First-principles data

With r²SCAN+rVV10, we obtain for Y-substituted wurtzite GaN (33.3% cation-site substitution) ((0001) film at -2% biaxial strain, one quasi-random Ga32Y16N48 cell) (remark: not checked against measurements) a lattice constant a of 3.330 Å and a lattice constant c of 5.414 Å.
With ωB97M-V without VV10//ωB97X-D3(BJ), we obtain for gaseous SO2I2 (name: diiododioxosulfur) (remark: not checked against measurements) a mean static electronic polarizability of 15.2 Å³.
With r²SCAN+rVV10, we obtain for a surface Si atom (bonded to 4 Ti, and to Si of the adsorbate; 0.1 Å above the adsorbate-free surface's top heavy atom) beside reacted SiHMe3 (split into C3H9Si (on Si and Ti) and H (on Si and Ti)) on clean (001)-oriented C54 TiSi₂ surface (coverage 0.64 per nm²) (remark: the thin slab distorts; the surface is metastable, as it has a lower form; other products may be lower) a shortest bond length Si-Ti of 2.60 Å, a longest bond length Si-Ti of 2.82 Å and a bond length Si-Si (to the adsorbate) of 2.38 Å.
With HSE06 on r²SCAN+rVV10 geometries, we obtain for sphalerite-type GaN with Lu occupying 25% of the cation sublattice (stress-free, one quasi-random Ga36Lu12N48 cell) (remark: not checked against measurements) a highest filled level relative to the wurtzite phase's (aligned at the anions) of -0.12 eV and a lowest empty level relative to the wurtzite phase's (aligned at the anions) of -0.17 eV.
With HSE, we obtain for oxygen vacancy (V_O) in a-In₂O₃ (mean over sites) (remark: a learned potential made the glass; probably too shallow; leaves out levels buried in the valence band, so may be too shallow; some of its traps are shallow in r2SCAN, and may ionise in a larger cell) a filled Kohn-Sham defect level relative to the conduction band minimum (charge 0) of -0.65 eV.
With HSE, we obtain for the Fe_Hf defect in hafnium zirconate (HfZrO₄) (#7) (polar orthorhombic phase, Hf and Zr in alternate (001) planes, charge -1, spin 5/2, about C1 symmetry, nucleus: O with 1 Hf at 2.02 Å, 1 Fe at 2.07 Å and 1 Zr at 2.12 Å, 2.07 Å from the atom with the most spin) a principal ¹⁷O hyperfine value (smallest in size) of -7.74 MHz, a principal ¹⁷O hyperfine value (middle in size) of -8.98 MHz, a principal ¹⁷O hyperfine value (largest in size) of -16.6 MHz and a core-polarization part of the isotropic ¹⁷O hyperfine coupling of 2.61 MHz.
With CCSD(T)//ωB97X-D3(BJ), we obtain for the gas-phase dissociative ionization e⁻ + SnMe(NH2) → SnMe + NH2⁺ + 2 e⁻ (remark: not checked against measurements) a thermochemical threshold energy at 0 K of 14.38 eV.
With r²SCAN+rVV10//rev-vdW-DF2, we obtain for Co(iPr-dad) adsorbed on Co/Si-terminated CoSi2(110) (iPr-dad: 1,4-diisopropyl-1,4-diazabutadiene) (remark: the same calculation in rev-vdW-DF2 missed its lab check) a formation energy (against Co(s), CH4(g), NH3(g) and H2(g)) of 5.90 eV.
With ωB97M-V/SMD//B3LYP-D4, we obtain for the first transition state in the aqueous cleavage of the Si-O bond of SiH(OH)2-OSiH3 (a cluster model of hydrogen silsesquioxane) by HF (3 further explicit waters, etchant at 1 mol/L, associative path; at this point: Si-F forms and H transfer) a Si-O Wiberg bond order (bond to the leaving group) of 0.64, an intrinsic atomic orbital charge on the central Si of 1.66 e, an intrinsic atomic orbital charge on the leaving O of -1.04 e and a Si-F Wiberg bond order (forming bond) of 0.21.
Calculations on an isolated Xe⁰–Os⁰ atom pair (lowest electronic state found, relative to the separate atoms) with scalar-relativistic PBE0 (remark: not checked against measurements) yield an interaction energy (0.4 Å apart) of 8704.7 eV, an interaction energy (0.45 Å apart) of 6044.4 eV, an interaction energy (0.5 Å apart) of 4348.8 eV, an interaction energy (0.6 Å apart) of 2418.1 eV, an interaction energy (0.7 Å apart) of 1397.0 eV and an interaction energy (0.8 Å apart) of 831.1 eV.
With RPBE//rev-vdW-DF2, we obtain for SiH₂OC(CH₃)(CHC(CH₃)(O))(a) → SiHOC(CH₃)(CHC(CH₃)(O))(a) + H(a) on NiSi₂ (111) with Si termination (remark: not checked against measurements) a reaction energy (each species adsorbed separately) of -0.21 eV.
Calculations on the reaction cyclo[CH(O)CHCHCHCH]* → (Cp)* + O* on Rh(211) with RPBE//rev-vdW-DF2 (remark: not checked against measurements) yield a reaction energy (each species adsorbed separately) of -0.92 eV.
With LAK on r²SCAN geometries, we obtain for an O atom (bonded to 2 In and 1 Zn; 2.63 Å from the defect) at interstitial H (charge +1; as a hydroxyl; nearest metals In at 2.6 Å, In at 2.6 Å, In at 2.7 Å, In at 2.8 Å and Zn at 3.5 Å) in amorphous In-Ga-Zn-O (In:Ga:Zn = 5:1:6) (remark: such values missed their lab check; a learned potential made the glass; includes a lasting rearrangement of the glass; the sign means little, as η is near 1) a quadrupole coupling C_Q of ¹⁷O of -4.82 MHz.
Calculations on the reaction [C4H10O2Si]H* + MoO2Cl2 → [C4H10O2Si]MoO2Cl* + HCl at a full inhibitor layer of butyltrihydroxysilane (bound by Si(nBu)(OH)3 + H* → SiC4H11O2* + H2O; 2.8 per nm²) on amorphous SiO₂ with 4.1 OH/nm² (1.45 nm² cell, gas at 10 Pa) with transition-state theory on r²SCAN+rVV10 (remark: not checked against measurements; one patch of a glass that a learned potential made; the slab has a lower form; with estimated vibrations) yield a log10 of the net rate per site in s⁻¹, ignoring competing reactions (250 °C) of 2.2, a log10 of the net rate per site in s⁻¹, ignoring competing reactions (400 °C) of 1.5 and a log10 of the net rate per site in s⁻¹, ignoring competing reactions (550 °C) of 1.1.
Calculations on the Ru_Al defect in GaAl₇N₈ (#8) (an ordered alloy, on the 4b site with 4 N neighbours at a mean 1.89 Å) with r²SCAN (remark: the spin is unsure) yield a unpaired electrons (charge +3) of 2, a unpaired electrons (charge +2) of 1, a unpaired electrons (charge +1) of 0.0, a unpaired electrons (charge 0) of 1, a unpaired electrons (charge -2) of 3 and a local moment on the Ru atom (charge +3, in its PAW sphere) of 1.12 μB.
Calculations on the reaction Hf(NEtMe)4 → HfC12H32N4(H)* (in which the surface's O-H bond parts, with what it took from the surface in brackets; Hf(NEtMe)4 = tetrakis(ethylmethylamido)hafnium) at a full inhibitor layer of acetic acid (bound by AcOH + OH* → C2H3O2* + H2O; 6.7 per nm²), less one molecule per cell, on amorphous HfO₂ with 6.7 OH/nm² (1.19 nm² cell) with ωB97M-V//r²SCAN+rVV10 (remark: not checked against measurements; one patch of a glass that a learned potential made) yield a transition-state energy (relative to the separated reactants) of -0.34 eV, a shift of the transition-state energy by the inhibitor (inhibited less uninhibited surface, each at its best site) of 1.31 eV and a reaction energy (from the separated reactants to the adsorbed products) of -1.90 eV.